## PdSb2O6 (space group P-31m)
r2SCAN meta-GGA results
calculated band gap: 1.86 eV

## Tb2Ir2Ga (space group C2/c)
r2SCAN meta-GGA results
remark: 4f levels left out
calculated band gap: 0.00 eV